Calculated properties

Ba4C2CuLiO10 (I-42m) by r²SCAN => 1D u_rms(Li) at 0 K 0.112 Å, 1D u_rms(Ba) at 0 K 0.037 Å, 1D u_rms(Cu) at 0 K 0.038 Å, 1D u_rms(C) at 0 K 0.054 Å, 1D u_rms(O) at 0 K 0.066 Å
CrSbSe3 (Pnma), at 600 K by r2SCAN+rVV10 => cubic anharmonic force as a percentage of the harmonic force at classical thermal displacements 25, percentage of the inverse lifetime of heat-carrying phonons due to four-phonon collisions 20, percentage of κ_lat carried by phonon coherences 12